With HSE06 hybrid DFT, we obtain for the complex formed by Sr on the Hf site and C on the O site in ordered Hf₀.₅Zr₀.₅O₂ (Pc) (an ordered alloy, in its lowest form at each charge) (remark: its two charges lie on unlike sites or axes; not checked against measurements) a (-/0) thermodynamic transition level above the valence band edge of 3.41 eV, a pressure coefficient of ε(0/-1) − EV of -7 meV/GPa and a shift per unit pressure of the (0/-1) trap depth measured from the conduction band edge, EC − ET of 18 meV/GPa.